DFT results

HSE06 (relaxed in HSE06) predicts that amorphous gallium zinc oxide (1:2 Ga:Zn) with one O replaced by N (site mean) (remark: a learned potential made the glass; not checked against measurements, and a related check on crystals missed) has a reaction energy of filling the O vacancy (negative if favourable) (from ½N2, charge 0 when empty and -1 when filled, Fermi level at the conduction band minimum) of -0.07 eV and a reaction energy of filling the O vacancy (negative if favourable) (from ½N2, charge +2 when empty and -1 when filled, Fermi level at the conduction band minimum) of -1.07 eV.